First-principles data

formula; symmetry; case; method; result
MgCdZnO3; #8; (001) biaxial strain, ε = -3%; SevenNet-l3i5 (machine-learned potential); "energy difference ΔE with respect to the unstrained lattice 10.97 meV per atom; average in-plane stress (tensile positive) -4.355 GPa"
ZrSiO4; #125; under +1.5% shear between [100] and [001]; rigid-ion Morse (force field); "energy difference ΔE with respect to the unstrained lattice 0.889 meV per atom; stress in shear 1.927 GPa"